[PBEsol] In2Ga4As5P [Cm]: formation energy referenced to the Cm phases of InGa2P3 and InGa2As3 = 2.545 meV per atom